According to r2SCAN+rVV10, the 180° domain wall on (10-10) in wurtzite AlN (the zigzag inversion boundary IDB*, at +4% biaxial strain across the polar axis) (remark: not checked against measurements) has a wall energy of 208.1 mJ/m², a barrier for the whole wall to move one step of 342.2 mJ/m², a field that removes the barrier for the whole wall to move at 0 K of 20 MV/cm and a change in polarization across the wall of 232.2 μC/cm².